Calculated properties

1. Si(100)-(2×1), with one Cl on each dimer atom, reaction PCl3 → PCl2* + Cl* (opening one of the surface's Si-Si bonds), 1.18 nm² cell, gas at 10 Pa: transition-state theory on rev-vdW-DF2//r2SCAN+rVV10 (remark: this method missed its lab check on sticking probabilities) Arrhenius activation energy for reaction from the adsorbed state (250 °C) 2.24 eV, common logarithm of the forward reaction rate coefficient (per second, from the adsorbed state) at 250 °C -9.2, log10 of the rate constant of the reverse reaction in s⁻¹ at 250 °C 5.1, lg(rf / s⁻¹) per site, reverse reaction excluded, T = 250 °C -19.2